At the ωB97X-D3(BJ) level, an intermediate of the gas-phase silylation Mo(CH2CHCH2)Cp(CO)2 + Si2Cl6 → Mo(SiCl3)Cp(CO)2 + SiCl3CH2CHCH2 (singlet, whose only reacting bonds are the old Mo-C and the new Mo-Si, off the path) shows an entropy at 298 K and 1 bar relative to the separated reactants of -192.1 J/(mol K), a Mo-Si distance (additional bond between the two reactants) of 2.55 Å, a Mo-Si Mayer bond order (additional bond between the two reactants) of 0.75, a C-Si distance (additional bond between the two reactants) of 2.82 Å, a C-Si Mayer bond order (additional bond between the two reactants) of 0.15 and a total Hirshfeld charge on the first reactant's atoms of 0.37 e.

At the ωB97X-D3(BJ) level, the product complex for the gas-phase protonolysis reaction RhCl3 + HBr → RhBrCl2 + HCl (multiplicity = 1) (remark: a ground state's spin is unsure) shows an entropy at 298 K and 1 bar relative to the separated reactants of -126.6 J/(mol K).

At the ωB97X-D3(BJ) level, the product complex (PC) for the ligand exchange TaH2Cl3(g) + AlH3(g) → TaH3Cl2(g) + AlH2Cl(g) (multiplicity = 1) shows an entropy at 298 K and 1 bar relative to the separated reactants of -145.3 J/(mol K), a Ta-Al distance (additional bond between the two reactants) of 2.77 Å, a Ta-Al Mayer bond order (additional bond between the two reactants) of 0.47, a Ta-H distance (additional bond between the two reactants) of 1.89 Å, a Ta-H Mayer bond order (additional bond between the two reactants) of 0.50 and a total Hirshfeld charge on the first reactant's atoms of -0.07 e.

At the ωB97X-D3(BJ) level, the reactant complex (RC) for the insertion reaction CoCl2 + SiF2 → Co(SiClF2)Cl in the gas phase (spin quartet) shows an entropy at 298 K and 1 bar relative to the separated reactants of -130.0 J/(mol K), a Co-F distance (additional bond between the two reactants) of 2.02 Å, a Co-F Mayer bond order (additional bond between the two reactants) of 0.29, a total Hirshfeld charge on the first reactant's atoms of 0.07 e and a net spin population on the first reactant's atoms of 2.94.

At the ωB97X-D3(BJ) level, the product complex for the gas-phase protonolysis reaction Hf(CH3O)3F + HF → Hf(CH3O)2F2 + CH3OH (multiplicity = 1) shows an entropy at 298 K and 1 bar relative to the separated reactants of -138.0 J/(mol K) and a total Hirshfeld charge on the first reactant's atoms of 0.11 e.

According to ωB97X-D3(BJ), the reactant complex of the gas-phase reaction Mo(cyclo[CH2CHCHCHCHCHCH])(CO)2 + Si(CH3)(OSiH3)3 → Mo(cyclo[CH2CHCHCHCHCHCH])(Si(OSiH3)3)(CH3)(CO)2 (singlet; second reactant: a molecular model of a methyl; surface modeled: a low-k organosilicate) has an entropy at 298 K and 1 bar relative to the separated reactants of -211.0 J/(mol K), a Mo-Si distance (additional bond between the two reactants) of 2.49 Å, a Mo-Si Mayer bond order (additional bond between the two reactants) of 0.73, a Mo-H distance (additional bond between the two reactants) of 1.73 Å, a Mo-H Mayer bond order (additional bond between the two reactants) of 0.54 and a C-Si distance (additional bond between the two reactants) of 2.67 Å.

According to ωB97X-D3(BJ), an intermediate of the gas-phase silylation Rh(hfac)(CO)2 + SiH2Cl2 → Rh(SiHCl2)(CO)2 + Hhfac (singlet, whose only reacting bonds are the old Rh-O and the new Rh-Si; Hhfac: hexafluoroacetylacetone (enol), hfac: hexafluoroacetylacetonate) has an entropy at 298 K and 1 bar relative to the separated reactants of -160.1 J/(mol K), a Rh-H distance (additional bond between the two reactants) of 1.56 Å, a Rh-H Mayer bond order (additional bond between the two reactants) of 0.88 and a total Hirshfeld charge on the first reactant's atoms of 0.15 e.

According to ωB97X-D3(BJ) (ωB97X-V for some structures), an intermediate of the gas-phase ligand exchange WOF4 + Al(C2H5)3 → WO(C2H5)F3 + Al(C2H5)2F (singlet, with both the old and the new bonds) has an entropy at 298 K and 1 bar relative to the separated reactants of -181.3 J/(mol K).